{"formula": "MoSi8TiZr2", "sg": "P2", "xc": "MACE-MPA-0 (machine-learned potential)", "polycrystalline shear modulus in the Voigt-Reuss-Hill approximation [GPa]": 97.87, "E_VRH [GPa]": 245.9}
{"formula": "B1 PSc", "xc": "SevenNet-0 (machine-learned potential)", "polycrystalline shear modulus in the Voigt-Reuss-Hill approximation [GPa]": 47.42, "E_VRH [GPa]": 121.4, "elastic constant C11 [GPa]": 211.1, "elastic constant C12 [GPa]": 32.30, "elastic constant C44 [GPa]": 30.14, "Hill-averaged Poisson ratio": 0.280}
{"formula": "Lu4Sb3P", "sg": "Pm-3m", "xc": "PBE+D4", "remark": "doubtful", "polycrystalline shear modulus in the Voigt-Reuss-Hill approximation [GPa]": 49.18, "E_VRH [GPa]": 120.4, "elastic constant C11 [GPa]": 185.2, "elastic constant C12 [GPa]": 16.25, "elastic constant C44 [GPa]": 33.69, "Hill-averaged Poisson ratio": 0.224}
{"formula": "AlIMgSe2", "sg": "P2/m", "xc": "PBEsol", "polycrystalline shear modulus in the Voigt-Reuss-Hill approximation [GPa]": 17.24, "E_VRH [GPa]": 44.23, "Hill-averaged Poisson ratio": 0.283, "vL (polycrystal) [km/s]": 3.709, "transverse sound velocity vt of the polycrystalline aggregate [km/s]": 2.042}